Computed values

Within r2SCAN+rVV10 with HSE06 band edges, tetragonal CdZnTe2 (001) [zincblende (100)] deposited on trigonal Mg3Nb6O11 (01-12) is found to have a valence offset (film less substrate) of -0.39 eV and a conduction offset (film less substrate) of -0.04 eV.

P-4m2 InGaSb2(100) [zincblende (110)] on Pnma GeS(001) was studied in r2SCAN+rVV10 with HSE06 band edges, where its valence offset (film less substrate) equals 0.65 eV and its conduction offset (film less substrate) equals -0.93 eV.

Within HSE06 hybrid DFT, tetragonal AgGaSe2 (101) deposited on tetragonal CuInSe2 (101) (remark: not checked against measurements) is found to have a valence offset (film less substrate) of -0.42 eV and a conduction offset (film less substrate) of 0.24 eV.

Within r2SCAN+rVV10 with HSE06 band edges, orthorhombic Ag3PS4 (010) deposited on trigonal HfSe2 (0001) is found to have a valence offset (film less substrate) of -0.19 eV and a conduction offset (film less substrate) of 1.11 eV.